Simulation summary

MgVO3 (space group #63) by AM05 -> net spin moment 0.20 μB/atom